H-elimination step cyclo[C(CH<sub>2</sub>O)CHCHCHCH]* → cyclo[C(CHO)CHCHCHCH]* + H* on an Rh(100) slab / harmonic transition-state theory on optB88-vdW//rev-vdW-DF2 (remark: the same calculation in rev-vdW-DF2 missed its lab check on barriers) / log10 of the forward rate constant in s⁻¹ (200 °C): 6.7 / log10 of the forward rate constant in s⁻¹ (300 °C): 7.9 / log10 of the forward rate constant in s⁻¹ (400 °C): 8.8 / log10 of the backward rate constant in s⁻¹ (300 °C, per site at unit coverages): 4.5
rutile germania [P4<sub>2</sub>/mnm, tetragonal], Ni-for-Ge substitution (Ni<sub>Ge</sub>), charge -2, spin 1, about D2h symmetry, nucleus: Ni with 6 O at 1.99 to 2.01 Å, part of the defect and with the most spin / r²SCAN on HSE06 geometries / net spin on the atom (in its Voronoi cell): 1.680 electrons
one F atom on free-standing pristine monolayer 1H-WSe2 / HSE06-D3(BJ) on r²SCAN+rVV10 geometries (remark: barely checked against measurements) / binding energy (at its deepest site, against the free atom, positive if bound): 1.25 eV / energy relative to ½ F2 (at its deepest site): -0.50 eV
monoclinic hafnia, Sc–Cu complex (Sc<sub>Hf</sub>–Cu<sub>i</sub>), in its lowest form at each charge / DD-r²SCAN (remark: not checked against measurements) / lowest principal value of the elastic dipole (positive if it expands the crystal) (charge 0): 2.5 eV / middle principal value of the elastic dipole (positive if it expands the crystal) (charge 0): 5.4 eV / highest principal value of the elastic dipole (positive if it expands the crystal) (charge 0): 11.1 eV